First-principles data

| crystal | space group | theory | average volume per atom [Å³/atom] |
|---|---|---|---|
| AlGaSc₂N₄ | Cm, No. 8 | PET-OMat-S (machine-learned potential) | 10.4 |